Computed values

[r2SCAN+SOC] Ta6CN2 (P-3m1), V_Ta^{0} defect (site 2 of 3), 36-atom cell, from the pure elements (remark: doubtful: it includes the strain energy of another functional's geometry): formation energy = 2.61 eV
[PET-OMAD-S (machine-learned potential)] Sr2TiPd3As4 (P-4m2), Ti_Pd^{0} defect (5-fold site), 40-atom cell, from the pure elements: formation energy = 0.80 eV